Q: What does PBEsol+DMFT give for vanadium at the Ti position in ε-NTi2 (No. 136) (25% V-doped)?
A: The largest persistent d-electron local moment in the paramagnet is 0.340 Bohr magnetons and the largest equal-time local magnetic moment of any d shell is 1.905 Bohr magnetons.

Task: estimate the DFT (LDA) result for AlGaMgO4 (No. 74).
Answer: volume per atom 9.8 Å^3/atom

Task: estimate the rVV10 result for rhombohedral Ni3Se2(0001) surface (No. 155) (19.0 Å thick film).
Answer: WF 5.33 eV

Task: estimate the vdW-DF3-opt2 result for Ag2MgZn(110) surface (No. 225) (6.8 Å thick film) (remark: doubtful: it includes the strain energy of another functional's geometry).
Answer: surface energy γ 1.00 J m⁻²

Q: What does rev-vdW-DF2 give for Se5Te(100) surface (No. 5) (5.3 Å thick film)?
A: The VBM depth below vacuum is 5.95 eV.

Task: estimate the PBEsol+D3 result for a (010)-oriented film of Ag4AuSn (thickness: approx. 9 Å, indexing: ordered cell, substitution: In for outermost Sn).
Answer: DOS near EF (about ±0.2 eV) 0.393 states/eV per atom

Q: What does PET-OMAD-S (machine-learned potential) give for BaBiHMg (No. 156)?
A: The Hill shear modulus is 17.46 GPa, the isotropic Young's modulus in the Voigt–Reuss–Hill (VRH) scheme is 43.57 GPa, the elastic constant C11 is 65.32 GPa, the elastic constant C12 is 26.19 GPa, the elastic constant C13 is 17.24 GPa and the elastic constant C33 is 30.23 GPa.

Q: What does DFT-r2SCAN give for Ca at the Y position (15-fold site) in AgY5Zn2 (No. 69) (1 in every 20 substituted)?
A: The substitutional energy is 0.26 eV.

Task: estimate the vdW-DF-C09 result for Mn at the Cr position in AlCr4W (No. 216) (1 in every 16 substituted).
Answer: DOS near EF (about ±0.4 eV) 0.752 states/eV per atom

Q: What does vdW-DF-cx give for Co2InSn2Pb (Cmmm)?
A: The DOS near EF (about ±0.4 eV) is 0.793 states/eV per atom.

Q: What does BEEF-vdW give for Br4InK3(100) surface (No. 139) (16.3 Å thick film)?
A: The VBM depth below vacuum is 4.92 eV.

Q: What does DFT-HSE06 give for Se substituting for B (6-fold site) in Ru2B3 (P63/mmc) (1 in 24)?
A: The DOS near EF (about ±0.4 eV) is 0.162 states/eV per atom.

Task: estimate the DFT-PBEsol result for P at the Ru position in Al2Ru (No. 70) (1 in every 8 substituted).
Answer: calculated gap between the highest occupied and lowest unoccupied levels 0.000 eV

Q: What does SevenNet-l3i5+D3(BJ) (machine-learned potential) give for MoS2Se2W (No. 12)?
A: The frequency of the lowest Γ-point optical mode (negative values denote imaginary frequencies) is 26.88 cm⁻¹.

Task: estimate the SOGGA result for AgAuCuIn(11-20) surface (No. 156) (6.0 Å thick film).
Answer: calculated Eg 0.00 eV

Task: estimate the DFT-r2SCAN result for CsGaBiH (P3m1).
Answer: bulk modulus K 23 GPa